{"formula": "PdPtFe4", "sg": "F-43m", "case": "+1% uniaxial deformation along [001]", "xc": "LDA", "average DOS within approximately ±0.2 eV of the Fermi level [states/eV per atom]": 0.795, "spin polarisation near the Fermi level [%]": -4.43, "highest spin magnetic moment among all atomic sites [μB]": 2.175, "E_strained − E_unstrained [meV/atom]": 0.786, "uniaxial tensile stress (negative in compression) [GPa]": 2.350}
{"formula": "Ca3AsBrCl2", "sg": "P4/mmm", "case": "at the lattice parameters of Ca3PBrCl2", "xc": "r2SCAN", "calculated minimum vertical band gap [eV]": 1.987}
{"formula": "Al2Ga2N2PAs", "sg": "Pm", "xc": "HSE06", "remark": "doubtful: it includes the strain energy of another functional's geometry", "configurational energy (Cm ordering taken as zero) [meV/atom]": -0.236}
{"formula": "IrCo7Ti8", "sg": "I4/mmm", "case": "at p = 16 GPa", "xc": "PBEsol", "net spin moment [μ_B/atom]": 0.20}
{"formula": "Cu2MnSn", "sg": "Fm-3m", "case": "spins tetrahedral", "xc": "PBEsol", "mean NN distance [angstrom]": 2.653}
{"formula": "NiBaO2", "sg": "P3_121", "case": "↑↑↓ spin order", "xc": "HSE06", "remark": "doubtful", "relative energy E_rel (ferromagnetic start = 0) [meV per Ni atom]": 13.05}
{"formula": "MoV2TaO6", "sg": "R3", "case": "under biaxial strain of +1.6% in the (0001) plane", "xc": "r2SCAN", "unit-cell edge length a [angstrom]": 5.061, "unit cell dimension c [angstrom]": 14.67, "mass per unit volume [g/cc]": 7.268, "mean NN distance [angstrom]": 2.025, "minimum first-shell distance around Ta [angstrom]": 2.029, "maximum first-shell bond length around tantalum [angstrom]": 2.104}
{"formula": "Mn2TaS6", "sg": "C2/m", "case": "FM state", "xc": "r²SCAN+D3(BJ)", "average DOS within approximately ±0.4 eV of the Fermi level [states/eV per atom]": 0.442, "spin polarisation near the Fermi level [%]": -19.57, "highest spin magnetic moment among all atomic sites [μB]": 2.884}
{"formula": "TiMn2NiO6", "sg": "R3", "xc": "r2SCAN", "remark": "without LO-TO splitting", "maximum zone-center phonon frequency (no LO-TO splitting) [cm-1]": 670}
{"formula": "Sn3Ru2La9", "sg": "P-3m1", "xc": "PET-OMat-S (machine-learned potential)", "volume per atom [Å^3/atom]": 32.5}
{"formula": "Ni2AgIO6", "sg": "R3", "case": "under biaxial strain of +1% in the (0001) plane", "xc": "HSE06", "remark": "not the ground state", "volume per atom [Å^3/atom]": 11.8}
{"formula": "GeH3Cl", "sg": "Cmc2_1", "case": "at p = 3 GPa", "xc": "r²SCAN+D3(BJ)", "volume per atom [Å^3/atom]": 13.0}
{"formula": "Bi2Te3-type In2Te3", "case": "strained +4.5% in shear between [1-100] and [11-20]", "xc": "HSE06+D3(BJ)", "average DOS within approximately ±0.2 eV of the Fermi level [states/eV per atom]": 0.179, "E_strained − E_unstrained [meV/atom]": 4.981, "shearing stress [GPa]": 1.236}
{"formula": "In5Au3Ag3Sn", "sg": "P3m1", "xc": "AM05", "remark": "doubtful: it includes the strain energy of another functional's geometry", "heat of formation [eV/atom]": -0.06}
{"formula": "Mn2AlB2 MAB phase", "sg": "Cmmm", "case": "+2% uniaxial strain along [001], other dimensions held", "xc": "PBEsol", "net spin moment [μ_B/atom]": 0.17}
{"formula": "Pb3Sn", "sg": "Pmmn", "case": "at the lattice parameters of GePb3", "xc": "HSE06", "average DOS within approximately ±0.2 eV of the Fermi level [states/eV per atom]": 0.137}